DFT results

Q: What does r2SCAN give for PtCoMnGe (No. 216)?
A: The volume is 13.7 Å³ per atom.

Task: estimate the r2SCAN, for its lowest face result for Sc5Ti4N7 (R-3m).
Answer: surface energy 1.47 J/m² and work function 3.19 eV

Q: What does DD-RSH-CAM with spin-orbit coupling give for lithium gallate (LiGaO2) (No. 62)?
A: The calculated excess of the least direct gap over the band gap by DD-RSH-CAM is 0.00 eV.

Task: estimate the HSE06 result for Ni6Al2O9 (P-31m).
Answer: largest atomic moment 1.67 μB, magnetisation 0.00 T and lead of parallel spins over the best other order -58 meV per magnetic atom

Q: What does r2SCAN+rVV10 give for TaAg3Po4 (P-43m)?
A: The shear modulus is 9 GPa and the Young's modulus is 23 GPa.

Q: What does r2SCAN+rVV10 give for a neutral Te vacancy in MgMoTeO6 (P21212) (Te-rich)?
A: The defect formation energy is 6.66 eV.

Q: What does r2SCAN+rVV10 give for NiCs2Te3 (No. 11)?
A: The bulk modulus is 19 GPa.

Task: estimate the r2SCAN result for Ti4Cs18O17 (No. 2).
Answer: volume 26.0 Å³ per atom

Task: estimate the r2SCAN result for a (110)-oriented Ta3TiSi2 surface (No. 65).
Answer: surface energy 2.62 J/m²

Q: What does LDA give for V8Sc12C19 (No. 166)?
A: The shear modulus is 141 GPa and the Young's modulus is 345 GPa.

Q: What does r2SCAN give for GaMg11GdSi11O36 (No. 6) (remark: the magnetic order is undecided)?
A: The largest atomic moment is 6.82 μB, the magnetisation is 0.16 T and the lead of parallel spins over the best other order is 0.0 meV per magnetic atom.

Q: What does DD-RSH-CAM with spin-orbit coupling give for InAcLi2Se4 (No. 152)?
A: The calculated band gap is 3.28 eV.

Q: What does the study of adsorption in BEEF-vdW (on RPBE's structures) give for a (0001)-oriented Zr2Mg6C surface (No. 166)?
A: The spread of the adsorption energy of H over BEEF-vdW's ensemble is 0.18 eV, the spread of the adsorption energy of N over BEEF-vdW's ensemble is 0.70 eV and the spread of the adsorption energy of H less that of N over BEEF-vdW's ensemble is 0.54 eV.

Task: estimate the r2SCAN result for the (001) surface of MnAl (Pmma).
Answer: surface energy 1.63 J/m²

Task: estimate the HSE06, as a correction to r2SCAN+rVV10 result for a (001)-oriented RbKNa2Bi2Si2O13C2 surface (No. 1).
Answer: ionisation energy by HSE06 6.59 eV and electron affinity by HSE06 1.34 eV

Task: estimate the r2SCAN+U result for Ti2Ba3O7 (No. 139).
Answer: net moment 0.00 μB per atom